Calculated properties

According to HSE06, Zr3RuO (zirconium ruthenium oxide) (#63) has an average DOS within approximately ±0.2 eV of the Fermi level of 0.368 states/eV per atom.
At the vdW-DF level, the (001) surface of GaO (P41212) (9.0 Å film) (remark: doubtful: it includes the strain energy of another functional's geometry) shows a surface energy σ of 1.46 J/m2.
According to r2SCAN, ZrTi2N3 (zirconium titanium nitride) (#190) has a density of 5.424 g/cm3, an average nearest-neighbor distance of 2.053 Å, a cell length a of 5.265 Å, a c-axis lattice parameter of 5.841 Å, an average distance d_avg from Ti to the 3 nearest atoms of 2.092 Å and an average distance d_avg from Zr to the 3 nearest atoms of 2.208 Å.
At the r2SCAN level, a (100) slab of MgHgS2 (magnesium mercury sulfide) (#33) (thickness t = 10.6 Å) shows a VBM depth below vacuum of 6.30 eV.
According to OFR2, BaSr2Hf3O9 (P4/mmm) has a calculated width of the largest electronic gap close to E_F of 3.727 eV and a calculated energy gap between occupied and unoccupied states of 3.727 eV.
At the MACE-MPA-0 (machine-learned potential) level, a neutral gallium-on-copper antisite (Ga(Cu)) (site 2 of 2) in Cu2GaAlO4 (copper gallium aluminum oxide) (#51) (32-site supercell, all Δμ = 0 relative to the elemental phases) shows a defect formation energy of 0.00 eV.
According to HSE06, an aluminum substitutional on zinc (Al(Zn)) (site 1 of 2) in intermetallic La5Zn3 (#123) (on 1 of 12 sublattice sites) has an average DOS within approximately ±0.4 eV of the Fermi level of 0.796 states/eV per atom.
According to PBEsol, Hf substituting for Nb in Nb6RhAu (Pm-3) (1 in 24) has a substitution energy of -0.29 eV.